Computed values

Nb2Ta3Hf2C7 (space group I4mm, #107), -2% biaxial strain in the (001) plane by MACE-MPA-0 (machine-learned potential) -> V/N 11.2 Å^3/atom
cubic lead hafnium oxide (space group Pm-3m, #221), at 4 GPa, started as Pm-3m by GGA-PBEsol -> unit-cell edge length a 4.078 Å, ρ 10.62 g/cm3, mean nearest-neighbour (NN) spacing 2.208 Å, shortest interatomic distance involving Pb 2.884 Å
B20 ruthenium monosilicide by r²SCAN -> GH 113.3 GPa, modulus of elasticity (Hill average) 290.5 GPa, elastic stiffness c11 323.2 GPa, elastic stiffness c12 171.8 GPa, elastic stiffness c44 148.4 GPa
alpha-trisilicon tetranitride, +0.5% biaxial strain in the (0001) plane by GFN1-xTB (tight binding) -> energy relative to the unstrained structure 0.616 meV/atom, average in-plane normal stress (+ tensile, − compressive) 1.769 GPa